Calculated properties

compound	space group	theory	remark	top optical phonon [cm⁻¹]
Sc2IrAg	P4/mmm	MACE-MPA-0 (machine-learned potential)	without LO-TO splitting	239